First-principles data

When aqueous Hf–N bond cleavage by H2O in HfF3-NHHf(OH)3 (oxidized Hf nitride surface cluster) (hydrolyzed in pure water, 3 more waters included explicitly) is calculated with LC-ωPBE-D3(BJ)/SMD//B3LYP-D4 (remark: this method missed its lab check; the metal has fewer neighbors than in many solids, so may react far more easily than its film; the metal may hold too few waters; ωB97M-V's barriers on metals are below measured ones; forms with a further bridge, which can be much lower, were left out), the activation free energy at 25 °C (largest rise from the reactants or any earlier minimum) is 65.3 kJ mol⁻¹ and the decadic logarithm of the Eyring–Polanyi rate per bond in s⁻¹ at 25 °C in neat water is 1.4.